Compound & Space group & Case & Theory & a-axis length [angstrom] & c [angstrom] & Average distance from the dopant site to its 14 nearest neighbors [angstrom] & Change in cell volume per atom [%] \\
\hline
Ni3Al2 & P4/mmm & Co replacing Ni (CoNi) (next to 4 Al and 10 Ni), 1 in every 24 substituted & DFT-PBEsol & 2.870 & 13.89 & 2.591 & 0.000 \\